First-principles data

a Si dangling bond (backed by two Si and one O) near the interface of HfO2 on Si(001), 0.4 Å into the Si from interface 1, the upper (001) face of Si against HfO2, total charge 0, reaction: Si• + HCl → Si-Cl + H by LC-ωPBE (remark: one path at one site in one model; the released atom ends up bonded, not free; an end point may not be fully relaxed; more than one step, with one saddle converged; r2SCAN's zero-point terms may not suit the hybrids; not checked against measurements) → saddle-point energy relative to the neutral dangling bond and HCl at infinite separation 1.52 eV
O₂Si-back-bonded Si dangling bond near the SiO2/Si(111) interface, 1.4 Å into the amorphous SiO2 from interface 1, total charge 0, reaction: Si• + HCl → Si-Cl + H by r²SCAN (remark: one path at one site in one model; the released atom ends up bonded, not free; more than one step, with one saddle converged; not checked against measurements) → saddle-point energy relative to the neutral dangling bond and HCl at infinite separation 0.48 eV